Calculated properties

| Formula | Space group | System | Theory | Result |
|---|---|---|---|---|
| VHf<sub>3</sub>S<sub>2</sub>Se<sub>6</sub> | Cm, No. 8 | ultrathin sheet, 2 layers | r2SCAN+D3(BJ) | mean distance to the nearest neighbour 2.545 Å; height between the outermost atoms 9.305 Å; mean spacing of the layers 6.095 Å |
| ordered Ge<sub>2.5</sub>Si<sub>1.5</sub>C(100) surface | Imm2, No. 44 | 3.6 Å film | r2SCAN meta-GGA | mean distance to the nearest neighbour 2.081 Å; distance between the film's outermost nuclei 4.313 Å; shortest distance between two atoms 1.871 Å |